Computed values

| crystal | space group | theory | result |
|---|---|---|---|
| Ba$_{3}$Au$_{2}$Sn$_{2}$ | C2/m | r2SCAN | V/N 34.9 Å3/atom |
| YAl6 | P4/nbm | r2SCAN | occupation n_4d per Y atom 2.3; normalized first moment of the occupied Y 4d projected density of states about E$_{F}$ -2.25 eV; occupation n_3p per Al atom 2.1; normalized first moment of the occupied Al 3p projected density of states about E$_{F}$ -3.57 eV |